4H-SiC (space group P63mc, no. 186), complex of Si on the C site and substitutional Sc on the Si site, 4H polytype, charge 0, spin 1/2, on the quasi-cubic site of C and the quasi-cubic site of Si, about C3v symmetry, nucleus: Si with 3 Si at 2.17 to 2.18 Å and 1 Sc at 2.53 Å, part of the defect and with the most spin by r²SCAN on HSE06 geometries (remark: the isotropic part lacks core polarization) => isotropic ²⁹Si hyperfine coupling a -149 MHz, axial ²⁹Si hyperfine coupling b (A∥ = a + 2b) -65.3 MHz